Within hybrid DFT (HSE06), orthorhombic ZnPbP14 in Pnma is found to have a computed band gap of 1.92 eV.
monoclinic SrIn2(P2O7)2 in C2/c was studied in DFT (r2SCAN), where its electron density of states mass equals 0.53 m_e, its effective density of conduction states at 300 K equals 9.7e+18 per cm³, its distance to the next conduction band equals 1.10 eV, its hole mass equals 6.9 m_e, its hole density of states mass equals 8.5 m_e and its effective density of valence states at 300 K equals 6.2e+20 per cm³.
Within r2SCAN+rVV10, rhombohedral Eu2SI2 in R-3m is found to have a magnetisation of 0.94 T.
Within r2SCAN+rVV10, Rb2K2CdSb2 in R-3m is found to have a hole mass (in the ab plane) of 2.4 m_e and a hole mass (along c) of 6.5 m_e.
Within DFT (r2SCAN), Hf4GeSi in P4/mcc is found to have a states at Fermi level with spin-orbit coupling of 0.38 per eV per atom.
orthorhombic RbNa2Sn2I7 in Imm2 was studied in r2SCAN+rVV10, where its band centre from the valence band top (filled shells, I 5p) equals -2.55 eV.
trigonal Sr3Cu2Cd2As4 in P-3m1 was studied in hybrid DFT (HSE06), where its computed least direct gap equals 0.82 eV and its computed band gap with spin-orbit coupling equals 0.79 eV.
Ra2ScNbO6 in Fm-3m was studied in r2SCAN + SOC, where its r2SCAN gap with the coupling equals 3.20 eV.